DFT results

[DFT (r2SCAN)] MgLa₃N (Pmmm, no. 47): formation energy = -0.65 eV/atom
[hybrid DFT (HSE06)] MnSe2 (P-3m1) (remark: doubtful: it includes the strain energy of another functional's geometry): formation energy = -0.49 eV/atom; vs measured: MnSe2 (Pa-3): formation enthalpy = -180.5 kJ/mol (single crystal, 298.15 K, recalculated from 630-760 K with estimated heat capacity, emf)